Calculated properties

r2SCAN+rVV10 run on Ta4V3Rh (P4/mmm, #123), Ti-for-vanadium substitution (site 3 of 3), on 1 of 12 sublattice sites finished: energy of substitution = 0.42 eV
DFT (PBEsol) run on D022 NbPd3 (I4/mmm), Sc substituting for Pd (site 1 of 2), 1 in 27 finished: energy of substitution = 0.28 eV
PET-MAD-S 1.6 (machine-learned potential) run on Ti4O5 (I4/m, #87), Cd-for-Ti substitution, on 1 of 16 sublattice sites finished: energy of substitution = 3.80 eV
MACE-MPA-0 (machine-learned potential) run on BaRh2Sb (R-3m, #166), Si-for-Sb substitution, on 1 of 8 sublattice sites finished: energy of substitution = -0.01 eV
DFT (PBEsol) run on Zn2TiO4 (P4322), V substituting for Ti, 1 in 4 finished: energy of substitution = 2.38 eV
PET-MAD-S 1.6 (machine-learned potential) run on NbAu2 (P6/mmm, #191), Sn-for-Nb substitution, on 1 of 9 sublattice sites finished: energy of substitution = 0.82 eV
DFT (PBEsol) run on LaSc2BiO6 (Pmm2, #25), Pb-for-Bi substitution, on 1 of 4 sublattice sites finished: energy of substitution = 1.54 eV
SevenNet-l3i5 (machine-learned potential) run on NaAuPbTe2 (P-1), Ag substituting for Pb, 1 in 6 (remark: doubtful: it relaxed to a cell whose proportions differ from the given one's by over 8%) finished: energy of substitution = 0.63 eV
PET-MAD-S 1.6 (machine-learned potential) run on AlB2P3 (P6_3mc, #186), Si-for-B substitution (site 2 of 2), on 1 of 16 sublattice sites finished: energy of substitution = 0.27 eV
r2SCAN+SOC run on BaMg2AgZn (I4mm, #107), Cd-for-Ag substitution, on 1 of 9 sublattice sites finished: energy of substitution = 0.00 eV
PET-MAD-S 1.6 (machine-learned potential) run on Ca9In3O2 (P-3m1), Sn substituting for In (site 2 of 2), 1 in 6 finished: energy of substitution = -0.89 eV
MS-B86bl run on La5Rh2Bi (Fmmm), Pb substituting for Bi, 1 in 4 (remark: doubtful: it includes the strain energy of another functional's geometry) finished: energy of substitution = 0.53 eV
HSE06 hybrid DFT run on Mg2Y3Al (P-3m1, #164), Au-for-Mg substitution, on 1 of 12 sublattice sites finished: energy of substitution = -1.38 eV
HSE06 hybrid DFT run on YCu2Al3 (P6/mmm, #191), Hg-for-Al substitution, on 1 of 18 sublattice sites finished: energy of substitution = 0.36 eV
r2SCAN meta-GGA run on Ba4Au3Zn (Pmm2, #25), Ga-for-Zn substitution, on 1 of 4 sublattice sites finished: energy of substitution = -0.40 eV
r2SCAN meta-GGA run on AgBC4N4 (P-43m), Au substituting for Ag, 1 in 4 finished: energy of substitution = 0.95 eV
WC run on Ca3Ga5 (P21/m), Ge substituting for Ga (site 1 of 3), 1 in 20 (remark: doubtful: it includes the strain energy of another functional's geometry) finished: energy of substitution = -0.35 eV
rev-vdW-DF2 run on Mo4InGeC2 (P-6m2, #187), Cl-for-C substitution, on 1 of 8 sublattice sites (remark: doubtful: it includes the strain energy of another functional's geometry) finished: energy of substitution = 2.87 eV
PET-OMAD-S (machine-learned potential) run on Ta3Mo5C4N4 (Cm, #8), P-for-C substitution (site 3 of 3), on 1 of 8 sublattice sites finished: energy of substitution = 1.02 eV
r2SCAN+D3(BJ)-ATM run on tellurobismuthite (dibismuth tritelluride), Si-for-Te substitution (6-fold site), on 1 of 21 sublattice sites finished: energy of substitution = 3.06 eV
MACE-MPA-0 (machine-learned potential) run on Hf4AlC2Se (P-6m2, #187), Te-for-Se substitution, on 1 of 4 sublattice sites finished: energy of substitution = 1.51 eV
HSE06 hybrid DFT run on Y6RuIn2 (P31m, #157), Sn-for-In substitution, on 1 of 6 sublattice sites (remark: doubtful: the cells may differ in a second way, such as a distortion that only some of them made, so their differences needn't come from the stated change) finished: energy of substitution = -1.09 eV
HSE06 hybrid DFT run on Pd5CdP (P4/mmm, #123), S-for-P substitution, on 1 of 4 sublattice sites finished: energy of substitution = 1.17 eV
r2SCAN+SOC run on In4Ga3P6As (Imm2, #44), Sb-for-P substitution (site 6 of 6), on 1 of 12 sublattice sites (remark: doubtful: it includes the strain energy of another functional's geometry) finished: energy of substitution = 0.72 eV
DFT (PBEsol) run on Cd6Se5Te (Pm, #6), Zn-for-Cd substitution (site 5 of 6), on 1 of 12 sublattice sites finished: energy of substitution = -0.07 eV
r2SCAN meta-GGA run on rutile-type nickel difluoride, Cl-for-F substitution, on 1 of 16 sublattice sites finished: energy of substitution = 2.55 eV
vdW-DF-cx run on HfPt3S8 (C2/m), Bi substituting for Pt (site 2 of 2), 1 in 9 (remark: doubtful: it includes the strain energy of another functional's geometry) finished: energy of substitution = 1.11 eV
rVV10 run on GeAs2Te4 (R-3m, #166), I-for-Te substitution (6-fold site), on 1 of 16 sublattice sites finished: energy of substitution = -0.36 eV
PET-MAD-S 1.6 (machine-learned potential) run on Ba2SrTi3O9 (Cm, #8), K-for-Ba substitution, on 1 of 4 sublattice sites finished: energy of substitution = 3.81 eV
r2SCAN meta-GGA run on Sc3MnS6 (R3, #146), Y-for-Sc substitution (site 1 of 3), on 1 of 9 sublattice sites finished: energy of substitution = -0.37 eV
r2SCAN meta-GGA run on Zr4SiC2 (Cmcm), B substituting for C, 1 in 8 finished: energy of substitution = 1.01 eV
r2SCAN-L run on ordered Hf0.5Zr0.5TaSe4 (Cm, #8), W-for-Ta substitution (site 2 of 2), on 1 of 4 sublattice sites (remark: doubtful: it includes the strain energy of another functional's geometry) finished: energy of substitution = 1.61 eV